Computed values

With ωB97M-V/SMD//B3LYP-D4, we obtain for the first intermediate in the aqueous cleavage of the Mo-N bond of MoO2(OH)-NHMoO2OH (a cluster model of the oxidised surface of a nitride of Mo) by H3PO4 (3 further explicit waters, etchant at 1 mol/L, a path on which the metal first binds the new group; at this point: with the bond whole and a new group other than water on the metal) a Wiberg bond index of the Mo–N bond to the leaving group of 0.42, an intrinsic atomic orbital partial charge on the central molybdenum atom of 1.86 e and a q_IAO(leaving N) of -0.94 e.